Calculated properties

* WN (space group P63mc), started as wurtzite: DFT-PBEsol volumetric mass density 14.17 g/cm³, mean NN distance 1.991 Å, lattice parameter along the a axis 2.889 Å, lattice parameter c 6.416 Å, shortest W–X distance (X any atom) 1.991 Å; vs experiment: WN (hexagonal, P-6m2): density = 15940 kg/m³
* NiCo4Ga3 (space group P4/mmm): DFT-PBEsol volumetric mass density 9.315 g/cm³, mean NN distance 2.430 Å, lattice parameter along the a axis 2.849 Å, lattice parameter c 11.06 Å, ⟨d⟩ from the Ni site to its 8 NNs 2.400 Å